DFT results

Ag2CaSSiTe3 (space group Cm) by PBEsol => frequency of the lowest Γ-point optical mode (negative values denote imaginary frequencies) 16.48 cm^-1
ordered Sn0.5Ge1.5C (space group P3m1), +1.6% biaxial strain in the (0001) plane, other dimensions held by PET-OMAD-S (machine-learned potential) => frequency of the lowest Γ-point optical mode (negative values denote imaginary frequencies) 77.47 cm^-1
AgScSe2 (space group I-42d) by r²SCAN => frequency of the lowest Γ-point optical mode (negative values denote imaginary frequencies) 22.98 cm^-1
PoO2 (space group Fm-3m), +3% biaxial strain in the (001) plane by HISS+SOC => frequency of the lowest Γ-point optical mode (negative values denote imaginary frequencies) -200.3 cm^-1
CdI2-type vanadium diiodide by MACE-MPA-0+D3(BJ) (machine-learned potential) => frequency of the lowest Γ-point optical mode (negative values denote imaginary frequencies) 96.54 cm^-1
CGe3Pb3Sn (space group P3m1) by PET-OMAD-S (machine-learned potential) => frequency of the lowest Γ-point optical mode (negative values denote imaginary frequencies) 18.13 cm^-1
1T-TiTe2 (space group P-3m1), +0.5% uniaxial strain along [1-100] by LDA => frequency of the lowest Γ-point optical mode (negative values denote imaginary frequencies) 103.4 cm^-1
Ga4SrY (space group I-4m2) by SevenNet-0 (machine-learned potential) => frequency of the lowest Γ-point optical mode (negative values denote imaginary frequencies) 35.93 cm^-1